[ωB97M-V//r2SCAN+rVV10] amorphous HfO₂ surface with an OH density of 6.7 nm⁻², reaction [C4H9O3P]H* + Ru(EtCp)2 → [C4H9O3P]Ru(EtCp)* + EtCpH (Ru(EtCp)2 = bis(ethylcyclopentadienyl)ruthenium) at a full inhibitor layer of butylphosphonic acid (bound by BuPO3H2 + OH* → PC4H10O3* + H2O; 3.3 per nm²), less one molecule per cell,, 1.19 nm² periodic slab model (remark: not checked against measurements; from a constrained structure, not a true saddle; one patch of a glass that a learned potential made): transition-state energy (relative to the separated reactants) = 1.61 eV, activation barrier (from the adsorbed state) = 3.01 eV
[rev-vdW-DF2] CH₃Cl adsorbed on the Si/Ti-terminated Ti₅Si₃(0001) surface (remark: this method missed its lab check; the program warned about an electronic state; some starts fell apart, so it may be short-lived): adsorption energy (negative if bound) = -0.77 eV, formation energy (against CH4(g), HCl(g) and H2(g)) = 0.08 eV
[PBEsol on r2SCAN geometries] stack of HfO₂ (monoclinic, (010) orientation) between TiN(001) electrodes with its oxygen content raised by 7.5 atoms/nm², O vacancy (1.6 Å into the monoclinic HfO2(010) from the electrode's outer plane; nearest its centre are Hf at 2.1 Å, Ti at 2.1 Å and O at 2.2 Å) in a stack (remark: atoms' shifts narrowly missed their lab check; one small model of the interface; a lower structure may be missing): initial-state N 1s binding-energy shift caused by the defect (one atom 3.1 Å from the defect's centre) = 0.14 eV, initial-state Hf 4f binding-energy shift caused by the defect (one atom 3.1 Å from the defect's centre) = -0.02 eV, initial-state Ti 2p binding-energy shift caused by the defect (one atom 3.2 Å from the defect's centre) = 0.10 eV, initial-state O 1s binding-energy shift caused by the defect (one atom 3.2 Å from the defect's centre) = 0.14 eV, initial-state Ti 2p binding-energy shift caused by the defect (one atom 3.4 Å from the defect's centre) = 0.11 eV
[HSE06 (relaxed in HSE06)] Cl_O in low-density a-InGaZnO₄ (4.75 g/cm³), E_F at CBM, vs. ½Cl₂ and ½O₂, original O-site coordination: 1 Ga (1.82 Å) + 2 In (2.06, 2.11 Å) (remark: a learned potential made the glass; not checked against measurements; one site in one model; a lower form of another sort isn't counted): formation energy (charge +1) = 2.25 eV
[DFT (LDA)] perovskite BaTiO₃ with 6 Ti replaced by Zr in a supercell of 8 formula units, one quasi-random cell, stress-free, space group Cmc21, pseudocubic axes a ≤ b ≤ c, single domain at 0 K and fixed strain (remark: not checked against measurements; the cell is polar, so this may be a frozen ferroelectric's response): permittivity between fields of ±1 MV/cm (along b) = 82.1, polarization induced by 1 MV/cm (along b) = 7.18 μC/cm², energy density stored at 1 MV/cm (along b) = 3.40 J/cm³
[LAK on r2SCAN geometries] amorphous In-Ga-Zn-O (In:Ga:Zn = 1:3:2), Ga atom (bonded to 4 O; 3.96 Å from the defect) at an O vacancy holding one H (charge +1; as H on metal; the missing O was bonded to 1 In, 1 Ga and 1 Zn; nearest metals Zn at 1.8 Å, In at 2.2 Å, Ga at 2.7 Å, Zn at 3.3 Å and Zn at 3.7 Å) (remark: such values missed their lab check; a learned potential made the glass): quadrupole coupling C_Q of ⁷¹Ga = -21.9 MHz
[PBE0-D3(BJ)//ωB97X-D3(BJ)] gas-phase dissociative electron attachment e⁻ + Mg(tBu)Cl → MgCl⁻ + tBu (remark: not checked against measurements): thermochemical threshold energy at 0 K = 0.32 eV
[LAK on r2SCAN geometries] non-crystalline In-Zn oxide of metal composition In:Zn = 1:2, O atom (neighbours Zn at 1.96 Å (which has 4 O), Zn at 2.01 Å (4 O), In at 2.09 Å (4 O), In at 2.35 Å (5 O); 2.66 Å from the defect) at an O vacancy (charge +1; the missing O was bonded to 2 In and 2 Zn; nearest metals In at 2.0 Å, Zn at 2.1 Å, In at 2.2 Å, Zn at 2.9 Å and Zn at 3.5 Å) (remark: not checked against measurements; a learned potential made the glass; it may ionize in a larger cell; this form is never the stable one in HSE06): isotropic ¹⁷O hyperfine coupling = -53.2 MHz, principal ¹⁷O hyperfine value (smallest in size) = -45.7 MHz, principal ¹⁷O hyperfine value (middle in size) = -45.8 MHz, principal ¹⁷O hyperfine value (largest in size) = -68.1 MHz